Q: What does PBE0@PBE give for SnGe7S2Se6 [Pm] (+1.6% biaxial strain in the (001) plane, other dimensions held)?
A: The calculated minimum direct band gap is 1.890 eV.

Q: What does r2SCAN+rVV10 give for GePbCSn [Pmm2]?
A: The density of electronic states g(E) within roughly 0.2 eV on either side of the Fermi level is 0.318 states/eV per atom and the mean Fermi velocity ⟨vF⟩ is 6.675 10⁵ m/s.

Task: estimate the GLLB-SC result for Sn5ZnO6 [Pmm2] (+2% uniaxial strain along [010]).
Answer: effective mass of electrons 0.42 m0

Q: What does SevenNet-l3i5+D3(BJ) (machine-learned potential) give for HfSnS4 [P2/m] (+3% biaxial strain in the (100) plane)?
A: The softest optical mode frequency at q = 0 (negative if unstable) is 63.91 cm-1.